Calculated properties

DFT (r2SCAN) predicts that an O atom (bonded to 1 In, 1 Ga and 1 Zn; 3.44 Å from the defect) at interstitial H (charge +1; as a hydroxyl; nearest metals Zn at 2.4 Å, Zn at 2.5 Å, In at 2.6 Å, Ga at 2.9 Å and In at 3.0 Å) in a-InGaZnO4 cooled at a rate of 3 × 10¹² K/s (remark: not checked against measurements; a learned potential made the glass; includes a lasting rearrangement of the glass; without the cell's charged background, about 0.2 eV higher per unit of positive charge; with the core hole its sign may differ) has an initial-state O 1s core-level binding energy shift relative to the O average in the defect-free film of -0.23 eV and a ΔEB(O 1s, initial state) with respect to the same site in the defect-free cell of 0.06 eV.